First-principles data

## clean mixed-dimer GaP(001)-2×4, reaction PH2C(CH3)3(g) → PHC(CH3)3* + H* (dissociative adsorption; PHC(CH3)3 goes to the Ga atom and H to the P atom) at the two atoms of one dimer (bare Ga and bare P), lateral cell size 2.36 nm²
r2SCAN+rVV10 results
length of the new P-Ga bond in the product: 2.34 Å
length of the new H-P bond in the product: 1.42 Å